At the LDA level, MoNb₅N₆ (Cmmm) shows an electronic DOS in a window of about ±0.4 eV centered on the Fermi energy of 0.508 states/eV per atom.